DFT results

Compound	Symmetry	System	Theory	Result
tetragonal CoPt2Ni	P4/mmm, no. 123	(110) surface plane, thickness t = 3.8 Å	PBEsol+DMFT	largest lasting moment of a d shell in the paramagnet 1.901 μB; largest instantaneous moment of a d shell 2.030 μB
monoclinic In4Ga2As5Sb	P2, no. 3	neutral vacancy on the As sublattice (V_As) (site 2 of 3), 24-atom simulation cell, with respect to the elemental phases	PET-MAD-S 1.6 (machine-learned potential)	defect formation energy 2.70 eV
trigonal Co2Ag3Cu	P3m1, no. 156	(11-20) surface plane, thickness t = 4.0 Å	EAM (force field)	surface energy 1.37 J/m²
Cs2TeCl4Br2	I4/mmm	(100) surface, 3.8 Å film	HSE06 hybrid DFT	surface energy 0.09 J/m²